Formula, Symmetry, System, Theory, Remark, Result
β-Ga2O3, C2/m, "Ca on Ga's site, charge 0, spin 1/2, on the Ga site with 6 O at a mean 2.00 Å, about C1 symmetry, nucleus: Ga with 6 O at 1.94 to 2.07 Å, 2.07 Å from the atom with the most spin", PBEsol on HSE06 geometries, the isotropic part lacks core polarization, isotropic hyperfine parameter a(⁶⁹Ga) -37.1 MHz; anisotropic part (A∥ − a_iso)/2 of the ⁶⁹Ga hyperfine interaction -0.26 MHz
hexagonal La2O3, P-3m1, "Hf on La's site next to a vacancy of La, charge 0, on the O site with 4 La at 2.37 to 2.45 Å, atom: O with 1 O at 1.49 Å, 1 Hf at 2.23 Å and 2 La at 2.50 to 2.58 Å, part of the defect", r2SCAN ΔSCF, such values missed their lab check, ΔEB(O 1s) relative to the perfect-crystal O site average 3.13 eV; initial-state contribution to the O 1s core-level shift relative to the average over O sites in the perfect crystal 2.71 eV; final-state relaxation contribution to the O 1s BE shift from the perfect-lattice O site average 0.42 eV
interstitial H near the Si3N4/GaN interfaces on both polar faces, -, "Ga-face (0001) GaN/amorphous Si3N4 interface 1, 1.0 Å on the a-Si3N4 side, bonded to 1 N in charge state +1, to 1 Si in charge state -1", HSE06, one site in one model; a metastable level; the defect moves or rebonds away from this site; this method missed its lab check, "thermodynamic charge-state transition energy (0/-1) from the valence band top of GaN 1.37 eV; EC − Et (0/-1, GaN) 1.84 eV; 0/-1 trap level above the valence band edge of amorphous Si3N4 0.87 eV; (0/-1) charge transition level below the CBM of amorphous Si3N4 3.58 eV"
reaction Co(tmeda)Cl2* → Co(CH3N(CH3)CH2CHN(CH3)CH3)Cl2* + H* on Si-terminated CoSi2(111) precovered with 8.1 Cl per nm², -, "1.49 nm² cell, tmeda: tetramethylethylenediamine", optB88-vdW//rev-vdW-DF2, "the same calculation in rev-vdW-DF2 missed its lab check on clean surfaces' barriers; the barrier may be far too high, as the path may not begin at the reactant's lowest pose; the surface itself rearranges; the clean surface was searched harder than the layer; it binds differently on the clean surface; the clean surface's value is doubtful", "change in transition-state energy from the clean surface, with both energies relative to the gas 2.61 eV"
Ni2Si, Pnma, "Br migration by the interstitial mechanism, at rest Br takes a site of Si and pushes that atom out", RPBE on rescaled r2SCAN geometries, "not checked against measurements; the whole cell distorts with the interstitial, so it may depend much on the cell's size; the small cell strains the interstitial, raising its energy; the small cell strains the saddle, raising its energy; the whole cell distorts at a saddle, so it may depend much on the cell's size; an unconverged hop may be higher; a lower path may have been missed", migration energy for three-dimensional diffusion excluding zero-point energy 0.81 eV; Em for 3D diffusion (incl. r2SCAN ZPE) 0.80 eV
hydrogen loss from adsorbed Si3H8 (Si3H8* → SiH3SiHSiH3* + H*) on the Si-terminated C54-TiSi2(111) slab carrying 3.7 preadsorbed N(CH3)2/nm², -, 1.36 nm² surface supercell, RPBE//rev-vdW-DF2, "the layer rearranges into a higher form than its reference, and a lower one may exist; it binds differently on the clean surface; the clean surface's value is doubtful", "change in transition-state energy from the clean surface, with both energies relative to the gas 1.55 eV"
amorphous WO3, -, "reaction W-O + HCl → W-Cl + H-O of one molecule with one W-O bond, at one 1.69 Å bond picked as typical, with the attacked W bonded to 5 O, and the leaving O to 1 W, with the molecule beside it, before it reacts", r2SCAN+rVV10, "a learned potential made the glass; its cells are open ones, with large voids", q_Bader(attacked W) 2.98 e; Bader charge on the leaving O atom -0.78 e; Bader charge of the molecule-derived Cl -0.35 e; q_Bader(transferred H) 0.38 e
non-crystalline InGaZnO4 carrying 6.9 OH per nm² of surface, -, "N atom (in C6H18N3Ta; bonded to 2 C and Ta; N-C 1.46 Å, N-Ta 1.94 Å) of the adsorbed product of the step O-H* + O-Ta(NMe2)4* → (O)2Ta(NMe2)3* + HNMe2 (earlier: Ta(NMe2)5 binds at O-H and loses NMe2 as HNMe2), surface coverage 0.86 nm⁻²", r2SCAN ΔSCF on r2SCAN+rVV10 geometries, "its lab check passed, but had no case like this; one small patch, and a learned potential made the glass; the surface is metastable, as it has a lower form; the product may have lower forms", "N 1s core-level binding energy (CLBE, from the surface's pre-adsorption vacuum level, aligned to one measured peak) 403.92 eV"
amorphous In-Zn-O with In:Zn = 2:1, -, "O atom (of a hydroxyl; neighbours In at 2.23 Å (which has 5 O), In at 2.25 Å (5 O), In at 2.29 Å (6 O); H at 0.993 Å; 0.99 Å from the defect) at interstitial H (charge +1; as a hydroxyl; nearest metals Zn at 2.3 Å, In at 2.6 Å, In at 2.7 Å, In at 2.8 Å and In at 3.0 Å), spectral broadening 1 eV, measured ZnO peak used as the energy calibration standard", r2SCAN with a full core hole, such values missed their lab check; a learned potential made the glass, O K-edge onset energy (σ = 0.25 Mb) 533.33 eV; spectral centroid Ec of the oxygen K-edge absorption in the range 528 to 548 eV 539.42 eV; O K-edge XAS peak position (1st of 2 peaks) 536.3 eV; energy position of oxygen K-edge XANES peak 2 of 2 539.2 eV
the aqueous cleavage of the Si-O bond of Si(OSiH3)2(O⁻)-OSiH3 (a cluster model of SiO2 in an alkali) by water (helped by H3PO4), -, "3 further explicit waters, etchant at 1 mol/L, associative path", ωB97M-V/C-PCM//B3LYP-D4, "this method missed its lab check; in ωB97M-V/SMD it lies below a neighboring minimum, so is no barrier from that side", "Gibbs energy of activation Δ‡G for TS1 measured from the isolated reactants (formation of the Si-O bond, 25 °C) -18.7 kJ/mol; relative Gibbs energy of the third transition state (hydrogen transfer, 25 °C, separated reactants = 0) -19.2 kJ/mol"
(101)-oriented α-cristobalite SiO2 with a single-silanol surface concentration of 4.9 × 10¹⁴ cm⁻², -, "V atom (in Cl2H2NV; bonded to N and 2 Cl, and to O of the surface) of the adsorbed product of the step O-VCl3* + NH3 → O-VCl2(NH2)* + HCl (earlier: VCl4 binds at O-H and loses Cl as HCl), surface coverage 0.61 nm⁻²", r2SCAN ΔSCF on r2SCAN+rVV10 geometries, "not checked against measurements; the product may have lower forms; less sure, as electrons probably drifted into a level that the hole pulls down; about the mean of a spin-split line; less sure for a transition metal in a compound", V 2p3/2 core-level shift relative to V bonded to O and 3 Cl in gas-phase VOCl3 -2.29 eV; CLS_FS of V 2p3/2 with respect to V bonded to O and 3 Cl in gaseous VOCl3 -0.75 eV
amorphous In-Ga-Zn-O (In:Ga:Zn = 5:1:3), -, "O atom (bonded to 2 In and 1 Ga; 2.25 Å from the defect) at an O vacancy holding two H (charge +2; as one H on metal and a hydroxyl; the missing O was bonded to 2 In, 1 Ga and 1 Zn; nearest metals In at 2.2 Å, Zn at 2.2 Å, In at 2.3 Å, Ga at 2.3 Å and In at 3.4 Å)", r2SCAN, such values missed their lab check; a learned potential made the glass, ¹⁷O quadrupole coupling constant (C_Q) 4.83 MHz; quadrupolar asymmetry 0.85
H elimination from adsorbed cyclo[C(CH3)(NCH3)N(CH3)SiH2] to cyclo[C(CH3)(NCH3)N(CH3)SiH]* and H* on the NiSi(010) surface terminated by both Ni and Si (axes b < a < c), -, -, harmonic transition-state theory on r2SCAN+rVV10//rev-vdW-DF2, "the same calculation in rev-vdW-DF2 missed its lab check on barriers; no saddle, as the path falls straight to the products", "log10 of the reverse rate coefficient in s⁻¹ per surface site at 300 °C, for unit coverages of the reacting species 6.4"
Si dangling bond (three O back bonds) near the SiO2/Si(001) interface (model 3), -, "3.6 Å into the amorphous SiO2 from interface 2, total charge 0, reaction: Si-H + HCl → Si-Cl + H2", HSE06, one path at one site in one model; not checked against measurements, energy of the initial state with respect to a lone neutral passivated site and a free HCl molecule 0.11 eV; transition-state energy relative to the isolated neutral passivated site and gas-phase HCl 1.78 eV; energy of the final state with respect to the neutral passivated site alone and a free HCl molecule -0.28 eV; reaction energy from isolated reactants to isolated products -0.67 eV
amorphous In-Ga-Zn oxide (In:Ga:Zn = 10:1:1), -, "In atom (bonded to 5 O at 2.13 to 2.30 Å), defect-free, quenched sample 6", LAK on r2SCAN geometries, "such values missed their lab check, which had only other elements; a learned potential made the glass", nuclear quadrupole interaction constant C_Q(¹¹⁵In) 189 MHz
cleavage of AlCl3* into AlCl2* + Cl* on a RuAl(100) slab terminated by Al and pre-covered by 1.9 PF3 per nm², -, 1.07 nm² surface supercell, rev-vdW-DF2, this method missed its lab check on clean surfaces' barriers; the clean surface's value is doubtful, "change in transition-state energy from the clean surface, with both energies relative to the gas 0.00 eV"
amorphous In-Ga-Zn oxide (In:Ga:Zn = 3:2:1), -, "Zn atom (bonded to 4 O at 1.91 to 2.12 Å), defect-free, quenched sample 4", r2SCAN with semicore states, such values missed their lab check; a learned potential made the glass, C_Q(⁶⁷Zn) 33.0 MHz
amorphous In-Ga-Zn-O (In:Ga:Zn = 1:2:1), -, "O atom (bonded to 1 In, 1 Ga and 2 Zn; 2.84 Å from the defect) at interstitial H (charge -1; as H on metal; nearest metals Zn at 1.7 Å, Ga at 1.9 Å, Zn at 2.4 Å, Ga at 2.5 Å and In at 3.4 Å)", r2SCAN, "not checked against measurements; a learned potential made the glass; usually not the lowest form at this charge; without the cell's charged background, about 0.2 eV higher per unit of positive charge; with the core hole its sign may differ", "initial-state O 1s core-level binding energy shift relative to the O average in the defect-free film 0.14 eV; ΔEB(O 1s, initial state) with respect to the same site in the defect-free cell -0.04 eV"
pristine copper (100) substrate, -, "F atom (bonded to 2 Cu of the surface) of adsorbed atomic F, surface coverage 0.99 nm⁻²", RPBE ΔSCF on r2SCAN+rVV10 geometries, not checked against measurements, ΔBE(F 1s) vs. F bonded to H in HF(g) (adsorbate-free surface work function Φ added) -7.11 eV
amorphous In-Ga-Zn-O (In:Ga:Zn = 1:4:1), -, "H atom (neighbours Ga at 1.58 Å (which has 3 O), Ga at 1.93 Å (4 O); nearest O at 2.52 and 2.67 Å) at an O vacancy holding one H (charge -1; as H on metal; the missing O was bonded to 1 In and 2 Ga; nearest metals Ga at 1.8 Å, Ga at 2.0 Å, In at 2.5 Å, Zn at 3.3 Å and Ga at 3.4 Å)", r2SCAN, "such values missed their lab check, which had only other elements; a learned potential made the glass; it may ionize in a larger cell; metals trap two of the electrons, and in HSE06 such forms are almost never as stable as charge +1", electric quadrupole coupling constant C_Q of the ²H nucleus 0.090 MHz; quadrupolar asymmetry 0.09
gas-phase dissociative ionization e⁻ + YEt2(OH) → YEt2⁺ + OH + 2 e⁻, -, -, PBE0-D3(BJ)//ωB97X-D3(BJ), not checked against measurements, thermodynamic threshold energy at 0 K 10.46 eV
the reaction Si2H6* → 2 SiH3* on Rh(211) precovered with 5.6 Cl per nm², -, 1.07 nm² cell, harmonic transition-state theory on optB88-vdW//rev-vdW-DF2, "the same calculation in rev-vdW-DF2 missed its lab check on clean surfaces' barriers; an adsorbed state may be short-lived; only a state on top of the layer, and a chemisorbed one may have been missed; it may split as it lands; the path may rise further; only an estimate, as no saddle converged", log10 of the forward rate coefficient in s⁻¹ at 200 °C 11.1; log10 of the forward rate coefficient in s⁻¹ at 300 °C 11.1; log10 of the forward rate coefficient in s⁻¹ at 400 °C 11.0
HZO, Pc, "substitutional yttrium impurity at the hafnium site neighboring a missing oxygen atom, polar orthorhombic phase, Hf and Zr in alternate (001) planes, charge -1, on the O site with 2 Hf at 2.12 to 2.24 Å and 2 Zr at 2.15 to 2.26 Å, atom: Hf with 6 O at 2.04 to 2.28 Å, 2.3 Å from the defect", HSE06 ΔSCF on r2SCAN geometries, "such values missed their lab check, which had only other elements; the frozen core may make Hf's shifts 10 to 20% too large", Hf 4f BE shift vs. pristine crystal -0.79 eV
pristine Mo(110) slab, -, "band of the antisymmetric deformation of CH3 bonded to N (2 modes per cell) at the reacting site after the step NMe2* → NMe* + CH3* (earlier: NMe2 is adsorbed alone), 1.1 nm² supercell", r2SCAN+rVV10, such values missed their lab check in r2SCAN+rVV10; the product may have lower forms, intensity-weighted mean harmonic frequency 1461 cm-1; harmonic band position after H → D exchange 1052 cm-1
amorphous In2O3, -, "In atom (bonded to 6 O at 2.09 to 2.32 Å), quenched, defect-free, sample ID 5", LAK on r2SCAN geometries, "such values missed their lab check, which had only other elements; a learned potential made the glass", nuclear quadrupole interaction constant C_Q(¹¹⁵In) 81 MHz
hydroxylated m-HfO2(-111) slab with 2.3 singly coordinated and 2.3 bridge-bonded OH groups per nm² of surface, -, "F atom (bonded to C, and to Hf of the surface) of intact adsorbed CH3F, surface coverage 0.76 nm⁻²", r2SCAN on r2SCAN+rVV10 geometries, -, Bader effective charge of fluorine in the ground state -0.68 e; atoms-in-molecules (AIM) charge on F with the core vacancy present and its charge counted 0.03 e; increase in the adsorbate's Bader electron population with the core hole (an overestimate of the charge transfer) 0.11
one O2 molecule on unsupported graphene with a divacancy whose 4 dangling-bond sites are occupied by N in place of C, -, physisorbed configuration, RPBE-D3(0) on r2SCAN+rVV10 geometries, the molecule can also react with the sheet, total m_spin 2 μ_B
yttrium impurity at the CSL Σ7 (21-30)[0001] symmetric tilt boundary in close-packed hexagonal ruthenium, -, "replacing Ru at the most compressed boundary site, coverage of one solute atom per 0.61 nm²", r2SCAN, this method missed its lab check, segregation energy relative to a substitutional site in bulk Ru (negative = favorable segregation) -0.55 eV
antipolar orthorhombic (Pbca) ZrO2, -, "clamped to the polar phase's (101) plane at +1% biaxial strain, in its own lowest orientation", HSE06 on r2SCAN+rVV10 geometries, not checked against measurements, relative energy with respect to the ferroelectric Pca2_1 film -2.8 meV per formula unit
"monolayer SnGeSSe adopting the SnS structure, with Ge and S located above Sn and Se", -, relaxed from a polar start, PBEsol with spin-orbit coupling, not checked against measurements, "valence band top relative to E_vac above the layer, at k = 0.79 kX on Γ–X -4.740 eV; conduction-band minimum (CBM) located 0.95 of the way from Γ to Y, measured from the upper-surface vacuum level -3.929 eV"
molybdenum disilicide, I4/mmm, substitutional niobium impurity at the molybdenum site, r2SCAN, not checked against measurements; may not be converged with the cell's size, heat of solution of niobium (references: bulk Nb and bulk Mo) 0.17 eV
"wet hydrolysis step breaking the Si–C bond of SiF3–CH2Cl, a low-k film cluster model with or without prior plasma exposure", -, "in neat water with 3 additional explicit waters, associative route", LC-ωPBE-D3(BJ)/SMD//B3LYP-D4, this method missed its lab check, "relative free energy ΔG of the adduct IM1 at 25 °C (separated reactants taken as zero) 11.6 kJ/mol; G_rel of intermediate 2 (adduct, 25 °C, reference: reactants at infinite separation) 14.6 kJ/mol; Gibbs energy of the third transition state relative to the separated reactants (Si-C breaking and H transfer, 25 °C) 138.6 kJ/mol; Gibbs energy ΔG of the post-reactive complex relative to the reactants at infinite separation (25 °C) -86.1 kJ/mol"